Computed values

compound, symmetry, system, theory, remark, result
monoclinic NiZn2O3, No. 8, -, SevenNet-l3i5 (machine-learned potential), not the ground state, elastic Debye temperature 242.6 K
MgZnF4, Cmmm, -, RPBE, -, volume 12.5 Å³ per atom
CoPtBr4, -, sheet, DFT (PBE), -, density of states within about 0.2 eV of the Fermi level 1.120 states/eV per atom; spin polarisation near the Fermi level -35.10 %; largest spin moment on one atom 2.195 μB
trigonal GeZnO2, No. 156, -, revPBE, -, energy of formation -1.00 eV per atom
In2Ga6Se5S3, P3m1, "-2.25% biaxial strain in the (0001) plane, other dimensions held", vdW-DF-cx, -, computed band gap 1.16 eV
tetragonal BaPd2As2, No. 139, initial structure: C2/m, DFT (PBE), doubtful: it includes the strain energy of another functional's geometry, energy relative to the P4/mmm structure -9.96 meV/atom
tetragonal Cu2NiO3, No. 131, +2.4% strain applied along the [110] axis, DFT (PBE), -, volume 10.9 Å³ per atom
hexagonal NiTe, -, -3% strain applied along the [0001] axis, DFT-LDA, -, lowest optical phonon at the zone centre (negative if imaginary) 95.62 cm⁻¹